Formula	System	Functional	Remark	Result
InGaZnO4 (amorphous, quench rate = 3 K/ps)	Zn atom (bonded to 4 O; to 5 O without the defect; 3.92 Å from the defect) at interstitial H (charge -1; as a hydroxyl; nearest metals Ga at 2.3 Å, Zn at 2.5 Å, Zn at 2.6 Å, In at 3.0 Å and Zn at 3.1 Å)	LAK on r²SCAN geometries	such values missed their lab check; a learned potential made the glass; it may ionize in a larger cell; metals trap two of the electrons, and in HSE06 such forms are almost never as stable as charge +1	⁶⁷Zn quadrupolar coupling constant C_Q -26.1 MHz
amorphous mixed oxide of indium, gallium and zinc in the atomic proportions 1:1:4	Zn atom (bonded to 4 O; 2.74 Å from the defect) at interstitial H (charge -1; as a hydroxyl; nearest metals Ga at 2.5 Å, Zn at 2.6 Å, Zn at 2.6 Å, In at 2.6 Å and Zn at 2.7 Å)	HSE06 on r²SCAN geometries	such values missed their lab check; a learned potential made the glass; it may ionize in a larger cell; metals trap two of the electrons, and in HSE06 such forms are almost never as stable as charge +1	⁶⁷Zn quadrupolar coupling constant C_Q -15.2 MHz
amorphous In-Zn oxide (In:Zn = 1:3)	Zn atom (bonded to 4 O; to 5 O without the defect; 3.01 Å from the defect) at interstitial H (charge -1; as H on metal; nearest metals Zn at 1.7 Å, Zn at 1.7 Å, In at 2.6 Å, Zn at 2.8 Å and Zn at 3.0 Å)	DFT (r2SCAN)	such values missed their lab check; a learned potential made the glass; usually not the lowest form at this charge; includes a lasting rearrangement of the glass	⁶⁷Zn quadrupolar coupling constant C_Q 30.5 MHz; quadrupolar asymmetry parameter η_Q 0.17
amorphous In-Ga-Zn oxide (In:Ga:Zn = 1:3:6)	Zn atom (bonded to 4 O; 2.78 Å from the defect) (the higher in coupling of 2 such) at interstitial H (charge +1; as a hydroxyl; nearest metals Zn at 2.5 Å, In at 2.5 Å, Zn at 2.8 Å, In at 2.8 Å and Zn at 2.8 Å)	HSE06 on r²SCAN geometries	such values missed their lab check; a learned potential made the glass	⁶⁷Zn quadrupolar coupling constant C_Q 38.7 MHz
amorphous mixed oxide of indium, gallium and zinc in the atomic proportions 1:1:2	Zn atom (bonded to 4 O; 3.34 Å from the defect) at interstitial H (charge -1; as a hydroxyl; nearest metals Zn at 2.3 Å, Zn at 2.3 Å, Ga at 2.5 Å, Ga at 2.8 Å and In at 3.0 Å)	LAK on r²SCAN geometries	such values missed their lab check; a learned potential made the glass; metals trap two of the electrons, and in HSE06 such forms are almost never as stable as charge +1	⁶⁷Zn quadrupolar coupling constant C_Q 33.6 MHz
amorphous In-Ga-Zn oxide (In:Ga:Zn = 3:1:2)	Zn atom (bonded to 3 O; to 4 O without the defect; 1.48 Å from the defect) at an O vacancy (charge 0; the missing O was bonded to 3 In and 1 Zn; nearest metals Zn at 1.5 Å, In at 2.0 Å, In at 2.4 Å, In at 2.7 Å and In at 3.4 Å)	DFT (r2SCAN)	such values missed their lab check; a learned potential made the glass; includes a lasting rearrangement of the glass; the sign means little, as η is near 1	⁶⁷Zn quadrupolar coupling constant C_Q 4.7 MHz; quadrupolar asymmetry parameter η_Q 0.94